Calculated properties

Crystal & System & Functional & Remark & Log10 of the rate of crossing the barrier in s⁻¹ (from the gas at 1 Torr, per free site, 400 °C) & Log10 of the rate constant of crossing the barrier in s⁻¹ (from the adsorbed state, 100 °C) & Log10 of the rate constant of crossing the barrier in s⁻¹ (from the adsorbed state, 200 °C) \\
\hline
α-cristobalite SiO2(101) slab with 4.9 single Si–OH groups per square nanometer of surface & reaction Al-O-H* + GaMe3 → Al-O-GaMe2* + CH4 (next cycle's ligand exchange; following O-H* + AlMe3 → O-AlMe2* + CH4 and then O-AlMe2* + H2O → O-AlMe(OH)* + CH4 and then O-AlMe(OH)* + H2O → O-Al(OH)2* + CH4; the grafted Al is bonded to one O and one OH of the surface), 1.63 nm² cell & transition-state theory on RPBE//r2SCAN+rVV10 & r2SCAN+rVV10 missed its lab check on barriers; the reference surface relaxed to a lower form; the starting fragment isn't quite the equation's & -0.2 & 10.7 & 11.3 \\